amorphous SiAlCaON (30.6 at.% Si, 9.3 at.% Al, 2.5 at.% Ca, 17.3 at.% O and 40.3 at.% N); r2SCAN with HSE06's shift (remark: a learned potential made the glass); calculated E<sub>g</sub> (Tauc): 4.973 eV; refractive index (633 nm): 1.900
amorphous Ge30Te40Se30; r2SCAN+rVV10 (remark: a learned potential made the glass); specific heat capacity in the harmonic approximation at 500 K: 0.254 kJ/(kg K); specific heat capacity in the harmonic approximation at 600 K: 0.256 kJ/(kg K)
amorphous Al67Ge33 oxide; r2SCAN with HSE06's shift (remark: a learned potential made the glass); calculated E<sub>g</sub> (Tauc): 4.695 eV; refractive index (633 nm): 1.733
amorphous Zn56Ga26Sn18 oxide; r2SCAN+rVV10 (remark: a learned potential made the glass); ε<sub>∞</sub>: 4.08; ε<sub>s</sub>: 14.3
amorphous hafnium aluminum oxide (Al/(Hf+Al) = 0.48); r2SCAN+rVV10 (remark: a learned potential made the glass; this method failed its lab check; its conductivities tend to be low); Allen–Feldman thermal conductivity κ<sub>AF</sub> at T = 600 K: 1.11 W m⁻¹ K⁻¹
amorphous Fe-Co-B (24 at.% Co and 22 at.% B, balance Fe); r²SCAN (remark: a learned potential made the glass); specific heat capacity in the harmonic approximation at 100 K: 0.230 kJ/(kg K); specific heat capacity in the harmonic approximation at 150 K: 0.329 kJ/(kg K); specific heat capacity in the harmonic approximation at 200 K: 0.390 kJ/(kg K); specific heat capacity in the harmonic approximation at 250 K: 0.429 kJ/(kg K); specific heat capacity in the harmonic approximation at room temperature: 0.455 kJ/(kg K); specific heat capacity in the harmonic approximation at 400 K: 0.485 kJ/(kg K)
amorphous Ti51Nb39Si10 oxide; r2SCAN+rVV10 (remark: a learned potential made the glass; this method failed its lab check; its conductivities tend to be low); Allen–Feldman thermal conductivity κ<sub>AF</sub> at T = 600 K: 1.12 W m⁻¹ K⁻¹
amorphous silicon lanthanum oxide (Si<sub>0.94</sub>La<sub>0.06</sub>O<sub>1.97</sub>); a learned potential; density (d): 2.437 g/cc; atom density: 65.866 atoms/nm³; average coordination number of the cations: 4.109